DFT results

According to r2SCAN meta-GGA, O at the asymmetric 33.6° grain boundary (-2 -13 5)/(-3 -3 2) (Σ33) in bcc Mo (lowest arrangement found, 2.86 solute atoms per nm²) (remark: not checked against measurements) has a segregation energy from its most stable site in bulk Mo, mean per solute atom (negative if bound) of -2.81 eV.